Calculated properties

FeI3 (space group P-31m); r2SCAN+rVV10; crystallographic density Dx: 5.22 g/cm³; cohesive energy (E_coh): 2.60 eV atom⁻¹
CsCdAs (space group P4/nmm, no. 129); r2SCAN+rVV10; crystallographic density Dx: 5.74 g/cm³; formation energy with respect to competing phases: -88 meV atom⁻¹; cohesive energy (E_coh): 2.29 eV atom⁻¹
Na2AuSbS4 (space group I-42m, no. 121); r2SCAN; E_f: -0.56 eV atom⁻¹
Ba3Sc2UO9 (space group P-3m1, no. 164); r2SCAN; V/N: 14.9 Å^3/atom
MgMn2ReO6 (space group R3, no. 146); PBE+U; V/N: 11.5 Å^3/atom
Zr3Co (space group Cmcm, no. 63); r2SCAN; E_f: -0.14 eV atom⁻¹
Ti5VCo2 (space group P4/mmm, no. 123); r2SCAN; net magnetization: 0.63 μ_B/atom
Lu2Fe3Co (space group R-3m, no. 166); r2SCAN; net magnetization: 1.16 μ_B/atom